At the DFT-PBE level, the zirconium molybdenum nitride ZrMo3N4 (P-3m1) shows a D(E) averaged from about 0.2 eV below to about 0.2 eV above EF of 0.379 states/eV per atom. At the DFT-HSE06 level, Ge shows a calculated lowest direct bandgap of 0.388 eV.